r2SCAN run on CuAl2 (copper dialuminide) (No. 140), freestanding 1.84-nm-thick (110)-oriented thin film, 17-layer slab, Al-terminated on both sides, outermost Al–Al interlayer spacing 1.35 Å before relaxation, transport along [001] at 300 K (remark: not checked against measurements) finished: ballistic conductance per unit width at E − EF = -0.2 eV = 20.8 G₀/nm, ballistic conductance per unit width at E − EF = -0.1 eV = 20.3 G₀/nm, ballistic conductance per unit width at E − EF = +0.1 eV = 20.2 G₀/nm, ballistic conductance per unit width at E − EF = +0.2 eV = 19.6 G₀/nm
r2SCAN run on Al3Sc (scandium trialuminide) (No. 221), freestanding 0.47-nm-thick (111)-oriented thin film, number of atomic layers: 2, T: 300 K, transport axis: [10-1] (remark: not checked against measurements) finished: ballistic conductance per unit width at E − EF = -0.2 eV = 6.00 G₀/nm, ballistic conductance per unit width at E − EF = -0.1 eV = 5.48 G₀/nm, ballistic conductance per unit width at E − EF = +0.1 eV = 4.95 G₀/nm, ballistic conductance per unit width at E − EF = +0.2 eV = 4.47 G₀/nm
r2SCAN run on PtSi (platinum silicide) (No. 62), freestanding 1.12-nm-thick (100)-oriented thin film, 16 atomic planes, Si termination top and bottom, bulk-truncated d12(Si–Pt) = 0.96 Å, 300 K, I ∥ [010] (remark: not checked against measurements) finished: ballistic conductance per unit width at E − EF = -0.2 eV = 6.45 G₀/nm, ballistic conductance per unit width at E − EF = -0.1 eV = 6.24 G₀/nm, ballistic conductance per unit width at E − EF = +0.1 eV = 6.06 G₀/nm, ballistic conductance per unit width at E − EF = +0.2 eV = 5.79 G₀/nm
PBEsol on rescaled r2SCAN geometries run on Cu (copper) (No. 225), freestanding 3.93-nm-thick (100)-oriented thin film, number of atomic layers: 22, T: 300 K, transport axis: [011] (remark: not checked against measurements) finished: ballistic conductance per unit width at E − EF = -0.2 eV = 57.2 G₀/nm, ballistic conductance per unit width at E − EF = -0.1 eV = 58.5 G₀/nm, ballistic conductance per unit width at E − EF = +0.1 eV = 60.1 G₀/nm, ballistic conductance per unit width at E − EF = +0.2 eV = 60.7 G₀/nm
PBEsol on rescaled r2SCAN geometries run on Rh (Fm-3m), free-standing 0.88 nm thick (111) film, 4 atomic layers, 300 K, current along [1-21] (remark: not checked against measurements) finished: ballistic Landauer conductance per width = 21.0 G₀/nm, area-normalized ballistic conductance = 1.86 ×10¹⁵ S/m², ballistic conductance per unit area normalised by its bulk value = 0.803, fraction of bulk conductivity at the same constant scattering time = 0.704
r2SCAN run on Ir (Fm-3m), free-standing 1.11 nm thick (111) film, 5 atomic layers, with 7.8 Cl atoms/nm² adsorbed in an ordered layer on the top face, 300 K, current along [1-21] (remark: not checked against measurements; the adsorbed atoms are so close that they probably repel and overlap) finished: ballistic conductance per unit width at E − EF = -0.2 eV = 21.5 G₀/nm, ballistic conductance per unit width at E − EF = -0.1 eV = 21.6 G₀/nm, ballistic conductance per unit width at E − EF = +0.1 eV = 20.6 G₀/nm, ballistic conductance per unit width at E − EF = +0.2 eV = 20.9 G₀/nm
r2SCAN run on Mo (molybdenum) (No. 229), freestanding 0.45-nm-thick (110)-oriented thin film, number of atomic layers: 2, T: 300 K, transport axis: [001] (remark: not checked against measurements) finished: ballistic Landauer conductance per width = 10.9 G₀/nm, area-normalized ballistic conductance = 1.89 ×10¹⁵ S/m², ballistic conductance per unit area normalised by its bulk value = 1.53, fraction of bulk conductivity at the same constant scattering time = 1.23
PBEsol + non-self-consistent spin-orbit coupling on rescaled r2SCAN geometries run on IrAl (Pm-3m), free-standing 0.43 nm thick (111) film, 5 atomic layers, both faces Al-terminated, 300 K, current along [10-1] (remark: not checked against measurements; very sensitive to the Fermi level) finished: ballistic Landauer conductance per width = 4.10 G₀/nm, area-normalized ballistic conductance = 0.737 ×10¹⁵ S/m², ballistic conductance per unit area normalised by its bulk value = 2.40, fraction of bulk conductivity at the same constant scattering time = 1.46